fcc La (001) surface, 10.3 Å thin film by r2SCAN -> average nearest-neighbor distance 3.640 Å, z_max − z_min of the slab's atomic positions 7.618 Å, shortest interatomic distance 3.640 Å
Li₂FeNiO₄ [I4̄m2], neutral Li vacancy (V_Li) (site 1 of 2), calculated in a cell of 32 atoms by LDA -> mean outward displacement of first-shell atoms from the defect site 0.048 Å, largest displacement of a host atom 0.100 Å
MoTe2, neutral Mo vacancy in a sheet, 36-atom cell by PBEsol -> vacuum work function 4.54 eV
AgCu₂Al₃ [C2] by PET-OMat-S (machine-learned potential) -> bulk modulus B 100 GPa